Calculated properties

When a surface Ru atom (bonded to 3 H and 9 Ru, and to Cl of the adsorbate; 0.1 Å above the adsorbate-free surface's top heavy atom; one of 3 alike) beside adsorbed atomic Cl on H/Ru(0001) (1 ML, fcc hollow) (surface concentration Γ = 0.99 nm⁻²) is calculated with RPBE ΔSCF on r2SCAN+rVV10 geometries, the ruthenium 3d5/2 electron binding energy below the Fermi level after calibration against a single experimental peak is 279.83 eV and the Ru 3d5/2 CLS relative to the substrate component is -0.17 eV.